Calculations on K2Al2Se3S (space group P1) with LDA yield a theoretical band gap of 2.44 eV.
Calculations on Ca<sub>3</sub>As<sub>2</sub>P (space group P-62m) (-0.75% uniaxial strain along [0001]) with PBEsol yield a theoretical band gap of 0.00 eV.
With HISS, we obtain for BaRu<sub>2</sub>AsP (space group I4mm) a theoretical band gap of 0.00 eV.
Calculations on HfZrCrN<sub>3</sub> (space group C2) with r2SCAN+rVV10 yield a theoretical band gap of 0.00 eV.
Calculations on ordered GaTe<sub>0.5</sub>S<sub>0.5</sub> (space group P6<sub>3</sub>mc) (+1.6% biaxial strain in the (0001) plane) with HSE06+D3 yield a theoretical band gap of 1.42 eV.
With HSE06, we obtain for IrAg3 (space group Pm-3m) a theoretical band gap of 0.00 eV.
Calculations on K<sub>2</sub>Li<sub>2</sub>SeTe (space group P4mm) (+1.2% uniaxial strain along [110]) with HISS yield a theoretical band gap of 3.60 eV.
With PBEsol, we obtain for TiTaCo<sub>2</sub>Si<sub>2</sub> (space group Amm2) (-2.4% biaxial strain in the (010) plane) a theoretical band gap of 0.00 eV.
Calculations on ordered Mo<sub>0.75</sub>W<sub>0.25</sub>S<sub>3</sub> (space group P4) with HSE06+D3 yield a theoretical band gap of 1.81 eV.
Calculations on Li2Ge2AsP (space group Pm) with PBEsol yield a theoretical band gap of 0.00 eV.
Calculations on BiSbO3 (space group Pna21) (+3% uniaxial strain along [100]) with PBE0-1/3 yield a theoretical band gap of 4.64 eV.
With r2SCAN+rVV10, we obtain for MgCd<sub>2</sub>Zn<sub>2</sub>O<sub>5</sub> (space group R3m) (-2% biaxial strain in the (10-10) plane) a theoretical band gap of 0.61 eV.
With HSE06, we obtain for Ba<sub>2</sub>N<sub>2</sub>Te (space group C2/m) a theoretical band gap of 0.00 eV.
Calculations on In4Al3As2Sb5 (space group R3m) (+3% uniaxial strain along [0001]) with HISS yield a theoretical band gap of 0.33 eV.
With HISS+SOC, we obtain for BeHg<sub>4</sub>Se<sub>5</sub> (space group I-4) a theoretical band gap of 0.85 eV.
Calculations on SrPbCd<sub>2</sub>O<sub>2</sub>S<sub>2</sub> (space group P3m1) (on the lattice of SrPbZn2O2S2) with HSE06 yield a theoretical band gap of 2.69 eV.